First-principles data

Within GAM, hexagonal In3PdCa3Ge2 (10-10) (P-62m) (18.9 Å slab) is found to have a work function φ of 3.06 eV.